DFT results

[r2SCAN ΔSCF on r2SCAN+rVV10 geometries] bare (100)-oriented silicon surface with asymmetric dimers in a primitive (2×2) pattern, C atom (bonded to 2 H, N and C; one of 2 alike) of intact adsorbed SiH3(NEt2), coverage = 0.85/nm2 (remark: not checked against measurements; at best metastable, as a reacted form is lower): core-level C 1s binding-energy shift (relative to C bonded to 2 H, N and C in gaseous SiH3(NEt2)) = -0.41 eV, initial-state part of the C 1s shift (relative to C bonded to 2 H, N and C in gaseous SiH3(NEt2)) = 1.56 eV, final-state (screening) part of the C 1s shift (relative to C bonded to 2 H, N and C in gaseous SiH3(NEt2)) = -1.97 eV
[B2GP-PLYP-D3(BJ)//ωB97X-D3(BJ)] gas-phase dissociation Zn(NEtMe)2 → Zn(NEtMe) + NEtMe (remark: not checked against measurements): bond cleavage energy at 0 K = 3.07 eV
[r2SCAN on r2SCAN+rVV10 geometries] bare RuAl(110), S atom (bonded to 2 Ru and Al of the surface) of reacted H2S (split into S (on Al and Ru) and 2 × H (on Ru)), coverage 1.00 per nm² (remark: other products may be lower): Q_Bader of S (ground state) = -0.74 e, net Bader charge of the core-ionized sulfur atom, core-hole charge included = -0.62 e, Bader electrons gained by the adsorbate upon core-hole creation (overestimates the charge transfer) = 0.88
[r2SCAN+rVV10] single Mn atom on free-standing monolayer 1H-WS2 with a V_WS3 vacancy complex (one W and three neighbouring S, cut from the upper face) (remark: not checked against measurements; the atom falls into the opening, which then holds it; a hop in from further out wasn't calculated; leaving the opening costs more): penetration barrier from above, relative to the landing site = 0.00 eV, out-of-plane diffusion barrier across the sheet from the bottom side, from the landing site = 0.00 eV
[HSE06] near-interface V_N in a SiO2/Si3N4 stack, 1.1 Å from interface 2 in a-Si3N4, coordinated by 3 Si (remark: one site in one model; shallow levels aren't counted; the defect moves or rebonds away from this site): equilibrium charge state for E_F = E_VBM of a-Si3N4 = 1 e, stable charge state with the Fermi level at the conduction band minimum of a-Si3N4 = -1 e
[r2SCAN+rVV10] zinc-blende ZnTe, silicon at the zinc position (Si_Zn): closest silicon–tellurium distance, charge state 0 = 2.67 Å, Si dopant offset from the lattice site at q = 0 = 1.82 Å, closest silicon–zinc distance, charge state -2 = 2.41 Å, Si dopant offset from the lattice site at q = -2 = 2.26 Å
[RPBE//rev-vdW-DF2] dissociation step *Ti(C6H6)(NH2) → *Ti(NH2) + *C6H6 on the (100) facet of TiN terminated by both N and Ti: intrinsic activation energy of the surface step, from the adsorbed reactant = 1.77 eV
[optB88-vdW//r2SCAN+rVV10] methylated amorphous SiO2 with 2.8 Si-CH3/nm² and 1.4 OH/nm² (model of SiOCH), reaction Ru(tmm)(CO)3 → Ru(tmm)(CO)2* + CO (Ru(tmm)(CO)3 = tricarbonyl(trimethylenemethane)ruthenium), cell footprint 1.45 nm² (remark: r2SCAN+rVV10 missed its lab check on barriers; one patch of a glass that a learned potential made; the slab may have a lower form): activation barrier from the adsorbed state = 1.73 eV, energy of the transition state with respect to the separated reactants = 0.95 eV
[ωB97M-V//r2SCAN+rVV10] HCl adsorbed on a clean amorphous HfO2 surface, coverage 0.84 per nm², reacted: split into Cl (on Hf) and H (on O), 1 Cl-H bond opened (remark: not checked against measurements; one small patch, and a learned potential made the glass; other products may be lower): reactive adsorption energy from the gas (negative if exothermic) = -2.80 eV
[PBEsol on r2SCAN geometries] interstitially incorporated Mg in amorphous Zr2Al2O7, charge state +2, E_F at midgap, averaged over the lowest-energy site of each cell (remark: not checked against measurements; a learned potential made the glass): solution energy with respect to elemental bulk Mg = -2.69 eV, incorporation energy relative to an isolated Mg atom = -4.41 eV
[r2SCAN + T-matrix] C (Fd-3m), Co on C's site, charge +1 (remark: not checked against measurements): resonance frequency for phonon scattering = 8.0 THz
[r2SCAN-D4/SMD//B3LYP-D4] the aqueous cleavage of the Ge-Ge bond of GeH(GeH3)F-GeH3 (a cluster model of germanium) by HF, 3 further explicit waters, etchant at 1 mol/L, associative path (remark: this method missed its lab check; in ωB97M-V/SMD it lies below a neighboring minimum, so is no barrier from that side): Gibbs free energy of the first transition state (Ge-F bond formation and 2 H transfers) relative to the separated reactants at 25 °C = 32.9 kJ mol⁻¹, Gibbs free energy of TS2 (Ge–Ge bond cleavage) relative to the separated reactants at 25 °C = 138.9 kJ mol⁻¹, Gibbs free energy of TS3 (2 H transfers) relative to the separated reactants at 25 °C = 133.4 kJ mol⁻¹
[r2SCAN+rVV10//rev-vdW-DF2] the reaction CHCHCHCHC* + O* → CHCHCCHC* + OH* on Co(0001) (remark: the same calculation in rev-vdW-DF2 missed its lab check; its magnetic state may differ from rev-vdW-DF2's): activation barrier with respect to the separately adsorbed reactants = 1.19 eV
[PBEsol ΔSCF on r2SCAN+rVV10 geometries] a-InGaZnO4 with OH coverage of 6.9 nm⁻², surface Ga atom (bonded to 4 O, and to O of the adsorbate; 1.1 Å below the adsorbate-free surface's top heavy atom) beside the adsorbed product of the step O-WF5* + H2O → O-WF4(OH)* + HF (earlier: WF6 binds at O-H and loses F as HF), coverage = 0.86/nm2 (remark: its lab check passed, but had no case like this; one small patch, and a learned potential made the glass; the surface is metastable, as it has a lower form; the product may have lower forms): ΔBE(Ga 2p3/2) vs. the substrate peak = 0.60 eV
[LAK on r2SCAN geometries] amorphous In2O3, In atom (bonded to 5 O; 3.52 Å from the defect) at an O vacancy (charge +2; the missing O was bonded to 4 In; nearest metals In at 2.1 Å, In at 2.2 Å, In at 2.3 Å, In at 2.7 Å and In at 3.5 Å) (remark: such values missed their lab check, which had only other elements; a learned potential made the glass; the structure isn't a minimum in HSE06; includes a lasting rearrangement of the glass): ¹¹⁵In quadrupole coupling C_Q (eQV_zz/h) = 198 MHz
[r2SCAN] TiC (No. 225), solute Mg atoms, chemical potentials bounded by the elemental phases or spontaneous vacancy formation, competing compounds not considered (remark: not checked against measurements): activation energy for interstitial diffusion at equilibrium under Ti-rich conditions, referenced to the most stable site = 6.19 eV, activation energy for interstitial diffusion at equilibrium under C-rich conditions, referenced to the most stable site = 6.99 eV
[LDA] parallel bilayer of ZrS2 on H-MoTe2 sliding from AbA BcA to AbA CaB stacking, stacking listed bottom to top, anions in uppercase, layers strained to a common in-plane lattice constant (remark: not checked against measurements; rough, as the gap is nearly or fully closed; the LDA lacks long-range dispersion): interlayer binding energy (in AbA BcA stacking) = 16.54 meV/Å²
[scalar-relativistic MP2] isolated neutral Se–Bi atom pair, pair energy minus the sum of the isolated-atom energies, lowest state found (remark: not checked against measurements; lacks spin-orbit coupling, which matters here): interaction potential at an internuclear distance of 1.1 Å = 159.4 eV, interaction potential at an internuclear distance of 1.2 Å = 103.7 eV, interaction potential at an internuclear distance of 1.3 Å = 68.12 eV, interaction potential at an internuclear distance of 1.4 Å = 44.65 eV, interaction potential at an internuclear distance of 1.5 Å = 28.81 eV, interaction potential at an internuclear distance of 1.6 Å = 17.99 eV
[optB88-vdW//rev-vdW-DF2] bond scission of adsorbed CH3N(CH2)NH2 that gives CH2N(CH2)NH2* and H* on iridium (111) (remark: the same calculation in rev-vdW-DF2 missed its lab check): intrinsic activation energy of the surface step, from the adsorbed reactant = 0.80 eV
[CCSD(T)//PBE0-D3(BJ)] gas-phase reaction GaH2(vinyl) → GaH2 + vinyl (remark: not checked against measurements): BDE at 298 K = 358.6 kJ mol⁻¹
[r2SCAN+rVV10] Al-doped polar orthorhombic ZrO2 (Pca2₁) with Al on 6.25% of cation sites and charge-compensating vacancies on 1.56% of O sites, epitaxially strained to the (001) plane of the polar phase at -2% biaxial strain, in its own lowest-energy orientation, single Zr30Al2O63 SQS (remark: not checked against measurements): energy relative to the polar orthorhombic Pca2_1 film = -18.0 meV per formula unit
[r2SCAN] a-In–Ga–Zn–O with cation ratio In:Ga:Zn = 2:1:2, 10 O atoms (those within 4 Å of the defect) at interstitial H (charge -1; as H on metal; nearest metals Zn at 1.7 Å, In at 1.8 Å, In at 2.4 Å, In at 3.1 Å and Zn at 3.6 Å) (remark: not checked against measurements; a learned potential made the glass; usually not the lowest form at this charge; without the cell's charged background, about 0.2 eV higher per unit of positive charge): mean O 1s ΔBE (initial state, same atoms, defective minus defect-free) = -0.11 eV
[r2SCAN-D4//ωB97X-D3(BJ)] the gas-phase dissociative ionization e⁻ + SnCl3(OCH2CF3) → SnCl3⁺ + OCH2CF3 + 2 e⁻ (remark: not checked against measurements): 0 K thermochemical threshold energy = 11.68 eV
[DD-r2SCAN] α-Al2O3 (No. 167), germanium at the aluminum position adjacent to an oxygen vacancy (Ge_Al–V_O), most stable configuration of each charge state (remark: not checked against measurements): (+1/0) donor level above the valence band = 7.06 eV, shift per unit pressure of the (+1/0) defect level measured from the valence band edge, E_T − E_V = 27 meV/GPa, pressure coefficient of E_C − ε(+1/0) = 23 meV/GPa
[transition-state theory on r2SCAN+rVV10] bare W(110), reaction HfCp(NMe2)3 → C11H22HfN3* + H* (by C-H scission; HfCp(NMe2)3 = (cyclopentadienyl)tris(dimethylamido)hafnium) at a full inhibitor layer of pyridine (bound by pyridine → C5H4N* + ½ H2; 4.7 per nm²), 1.48 nm² cell, gas at 10 Pa (remark: not checked against measurements; with estimated vibrations): Arrhenius activation energy for reaction from the adsorbed state (250 °C) = 2.72 eV, base-10 logarithm of the Arrhenius A factor for reaction from the adsorbed precursor state in s⁻¹ at 250 °C = 8.2, log k (base 10, k in s⁻¹) for the surface reaction from the adsorbed state at 250 °C = -18.0, log10 γ (γ = reaction probability per collision) at 250 °C = -31.4
[LAK ΔSCF on r2SCAN geometries] a-In–Ga–Zn–O with cation ratio In:Ga:Zn = 1:1:4, Zn atom (neighbours O at 1.97, 1.98 and 2.02 Å; H at 1.63 Å; nearest metal Zn at 2.63 Å; 1.63 Å from the defect) at an O vacancy holding two H (charge 0; as two H on metals; the missing O was bonded to 1 In and 3 Zn; nearest metals Zn at 1.9 Å, Zn at 2.1 Å, Zn at 2.3 Å, In at 2.6 Å and Zn at 3.1 Å) (remark: not checked against measurements; a learned potential made the glass): Zn 2p chemical shift in binding energy, referenced to the average of all Zn sites in the defect-free film = 0.31 eV
[B2GP-PLYP-D3(BJ)//ωB97X-D3(BJ)] the gas-phase dissociative ionization e⁻ + Nb(NtBu)H3 → NbH3 + NtBu⁺ (rearranged) + 2 e⁻ (remark: not checked against measurements; the double hybrid and the other functionals disagree; a structure keeps a stray imaginary mode): 0 K thermochemical threshold energy = 12.41 eV
[a mean-field microkinetic model on RPBE//rev-vdW-DF2 (worse than guessing on published processes)] thermal ALD of Ru on Ru(0001) from Ru(chd)(CO)3, then NH3, then H2, doses: 10 Pa for 2 s then 100 Pa for 10 s then 100 Pa for 10 s, with 5 s purges, chd: 1,3-cyclohexadiene (remark: this model missed its lab check; the model has no sink for the precursor's carbon, so any that stays limits growth; unlimited, CVD-like growth from an endless supply of gas): net Ru deposition per ALD cycle at 100 °C = 0.80 atoms/nm², net Ru deposition per ALD cycle at 200 °C = 150 atoms/nm²
[HISS] interstitial oxygen in amorphous indium zinc oxide (In:Zn = 1:1), averaged over sites, E_F = CBM, ½O2 reference (remark: a learned potential made the glass; not checked against measurements, and a related check on crystals missed): defect formation energy E^f[X^q] for q = 0 = 0.72 eV, defect formation energy E^f[X^q] for q = -2 = -1.22 eV
[PBE0-D3(BJ)//ωB97X-D3(BJ)] gas-phase ion-pair formation e⁻ + SiCl(OEt) → Si(OEt)⁺ + Cl⁻ + e⁻ (remark: not checked against measurements): 0 K thermochemical threshold energy = 7.31 eV
[RPBE] near-interface oxygen vacancy in a-Al2O3/a-InGaZn4O7, 1.4 Å into the amorphous InGaZn4O7 from interface 2, total charge 0, reaction: the O vacancy + H2 → 2 H on its cations (remark: one path at one site in one model; the reactants have a lower arrangement; not checked against measurements): forward energy barrier = 0.83 eV, energy of reaction (final minus initial state) = -0.32 eV
[scalar-relativistic r2SCAN] an isolated pair of neutral Na and Te atoms, lowest electronic state found, spin-unrestricted (remark: the basis may hold a barely bound electron too tightly): ⟨S**2⟩ at r = 0.2 Å = 0.75, ⟨S**2⟩ at r = 0.4 Å = 0.75